Calculated properties

Formula; Symmetry; System; Method; Defect formation energy [eV]
cubic Ti-Nb-Mo compound TiNbMo2; Fm-3m; neutral Ti monovacancy, pure-element reservoirs, 32-atom supercell; r²SCAN; 3.56